Computed values

- Cd2Zn3S3Se2 in No. 160, uniaxially strained by +2.4% along [0001], zero transverse strain: SevenNet-l3i5 (machine-learned potential) energy relative to the unstrained cell 4.340 meV/atom, uniaxial stress, positive in tension 2.395 GPa
- Sc2Al3SiGe in No. 2, +3% biaxial strain parallel to (001): PET-OMat-S (machine-learned potential) energy relative to the unstrained cell 16.41 meV/atom, mean in-plane stress, positive in tension 4.654 GPa
- In2GaTeSe2 in No. 8, uniaxial strain ∥ [100]: -2%: r2SCAN+D3(BJ) energy relative to the unstrained cell 2.441 meV/atom, uniaxial stress, positive in tension -1.280 GPa
- zinc-blende SiGe, uniaxial strain ∥ [001]: -2.4%: DFT-LDA energy relative to the unstrained cell 4.196 meV/atom, uniaxial stress, positive in tension -2.630 GPa
- SrZn3Ga in No. 107, +1.5% biaxial strain parallel to (110): PET-OMAD-S (machine-learned potential) energy relative to the unstrained cell 2.250 meV/atom, mean in-plane stress, positive in tension 1.236 GPa
- In2Ga2BAs5 in No. 8, uniaxial strain ∥ [100]: -1%: GGA-PBEsol energy relative to the unstrained cell 0.894 meV/atom, uniaxial stress, positive in tension -1.236 GPa
- rock-salt YN in No. 225, -1.6% biaxial strain parallel to (110): DFT-LDA energy relative to the unstrained cell 9.179 meV/atom, mean in-plane stress, positive in tension -6.750 GPa
- AlGaP2Te4Se4 in No. 1, uniaxial strain ∥ [100]: -0.5%: MACE-MPA-0 (machine-learned potential) energy relative to the unstrained cell 0.077 meV/atom, uniaxial stress, positive in tension -0.156 GPa
- B20 CoSi, uniaxial strain ∥ [111]: -1%: GGA-PBEsol energy relative to the unstrained cell 1.130 meV/atom, uniaxial stress, positive in tension -3.431 GPa
- Cd3Zn5S6Te2 in No. 156, +0.8% biaxial strain parallel to (0001): GGA-PBEsol energy relative to the unstrained cell 1.026 meV/atom, mean in-plane stress, positive in tension 0.874 GPa
- B-Ta2O5 in C2/c, +2% biaxial strain in the (100) plane, other dimensions held: CHGNet 0.3.0 (machine-learned potential) energy relative to the unstrained cell 8.421 meV/atom, mean in-plane stress, positive in tension 5.263 GPa
- Bi8Te3 in No. 166, uniaxial strain ∥ [0001]: -3%: SCAN+rVV10 energy relative to the unstrained cell 3.271 meV/atom, uniaxial stress, positive in tension -1.084 GPa
- Ti5TaSb2 in No. 115, uniaxial strain ∥ [001]: +1%: GGA-PBEsol energy relative to the unstrained cell 0.976 meV/atom, uniaxial stress, positive in tension 1.842 GPa
- CdBr2, sheet, -1% uniaxial strain in its plane, at right angles to a shortest lattice vector: MACE-MPA-0+D3(BJ) (machine-learned potential) energy relative to the unstrained cell 0.318 meV/atom, uniaxial stress, positive in tension -0.220 N/m
- W3MoO12 in No. 107, +2% biaxial strain parallel to (110): r²SCAN energy relative to the unstrained cell 7.002 meV/atom, mean in-plane stress, positive in tension 4.150 GPa
- Pu4SeS3 in Pm-3m, +2.4% biaxial strain in the (001) plane: GGA-PBEsol (remark: doubtful) energy relative to the unstrained cell 16.77 meV/atom
- Sb4Te3 in No. 166, under +1.8% shear between [11-20] and [0001]: PET-OMat-S (machine-learned potential) energy relative to the unstrained cell 0.499 meV/atom, shear stress 0.264 GPa
- keatite (SiO2) in P43212, -4.5% uniaxial strain along [110]: GGA-PBEsol energy relative to the unstrained cell 5.575 meV/atom, uniaxial stress, positive in tension -2.409 GPa
- double perovskite MgLa2GeO6, -2% biaxial strain parallel to (0001): MACE-MPA-0 (machine-learned potential) energy relative to the unstrained cell 9.915 meV/atom, mean in-plane stress, positive in tension -6.809 GPa
- SbInO3 in No. 62, under +1.2% shear between [010] and [001]: r²SCAN energy relative to the unstrained cell 0.497 meV/atom, shear stress 0.979 GPa
- La4PSe3 in No. 139, +1.5% biaxial strain parallel to (001): PET-MAD-S 1.6 (machine-learned potential) energy relative to the unstrained cell 7.015 meV/atom, mean in-plane stress, positive in tension 2.556 GPa
- Ti3NbCu2 in No. 123, -1.2% biaxial strain parallel to (100): PET-OMat-S (machine-learned potential) energy relative to the unstrained cell 0.647 meV/atom, mean in-plane stress, positive in tension -0.580 GPa
- zinc-blende ZnSe in F-43m, +3.6% shear strain between [110] and [001]: r²SCAN energy relative to the unstrained cell 3.820 meV/atom, shear stress 1.513 GPa
- NiAu8 in No. 139, uniaxial strain ∥ [100]: -2%: EAM (force field) energy relative to the unstrained cell 2.177 meV/atom, uniaxial stress, positive in tension -2.224 GPa